{"formula": "ordered Ga0.75Al0.25Se0.625S0.375", "sg": "P3m1", "case": "+3% (0001) biaxial strain", "xc": "PET-MAD-S 1.6+D3(BJ) (machine-learned potential)", "strain energy Es [meV atom⁻¹]": 16.13, "mean in-plane stress σ∥ (positive = tensile) [GPa]": 3.498}